Calculated properties

formula	space group	functional	remark	result
gallium rhodium tantalum oxide GaRhTaO6	P4_2nm	r²SCAN	-	abs(m_spin) on Rh (SOC) 0.47 Bohr magnetons
barium titanium trisulfide	Cc	r²SCAN	-	energy separation ΔE to the next valence band 0.19 eV
Ti-Rh-Ir-Ga compound Ti3Rh2IrGa3	P-62m	r²SCAN	-	Drude plasma energy ħΩ_p 2.67 eV; root-mean-square Fermi velocity 3.28 ×10⁵ m/s; ρ0λ product 23.4 ×10⁻¹⁶ Ω m²; ħω_p,min 1.81 eV; ħω_p (max) 3.84 eV; ρ × λ (best axis) 11.3 ×10⁻¹⁶ Ω m²
Co-Nb-In compound Co2NbIn	Fm-3m	r²SCAN	metallic, and in good metals electrons carry most of the heat	B/G ratio 1.96; longitudinal wave speed cL 5.72 km/s; transverse elastic wave velocity vt 3.15 km/s; average sound velocity 3.51 km/s; Debye characteristic temperature 429 K; minimum phonon thermal conductivity 1.1 W/(m·K)
Tb-Ni-Ga compound Tb6Ni2Ga	Immm	r²SCAN	-	volume per atom 25 Å^3/atom
Pu2Si2O7	C2/m	HSE06	-	theoretical band gap 3.4 eV
C6H14Cl2N2O2Pt	Pc	r2SCAN+rVV10	-	energy separation ΔE to the next valence band 0.00 eV
Zr2RhZn3	R-3m	r²SCAN	-	distance between nearest zinc atoms 2.58 angstrom; dNN(Rh–Zn) 2.60 angstrom; dNN(Zr–Rh) 3.02 angstrom
Ca-Ag-Ga compound Ca3AgGa3	C2/m	r²SCAN	-	real part of the dielectric function at 633 nm -6.5; ε2 at 633 nm 15
Bi2O2(SeO4)	Ccce	r²SCAN	-	G-modulus 41.6 GPa; E-modulus 111 GPa; Poisson's ratio ν 0.33; calculated density 7.86 g/cc; modulus of hydrostatic compression 108 GPa; universal anisotropy index (5G_V/GR + KV/KR − 6) 0.12
gadolinium yttrium sulfide Gd2Y3S6	C2/m	r²SCAN	-	dNN(Y–S) 2.74 angstrom; dNN(Gd–S) 2.77 angstrom
La-Y-Pd compound La3YPd12	P4/mmm	r²SCAN	-	C_abs/V of a small sphere in water (400–700 nm) 8.6 μm²/μm³; C_abs/V of a small sphere in water (700–1350 nm) 6.5 μm²/μm³